| Crystal | Space group | Case | Method | Bader charge of Na (at the transition state) [e] | Magnetic moment of Na (at the transition state) [μB] | Relaxation volume (at the transition state) [Å³] | Shortest Na-C distance (at the transition state) [Å] | Shortest Na-Nb distance (at the transition state) [Å] |
|---|---|---|---|---|---|---|---|---|
| NbC | Fm-3m, #225 | Na_i diffusion | r2SCAN | 0.71 | 0 | 19.1 | 1.97 | 2.15 |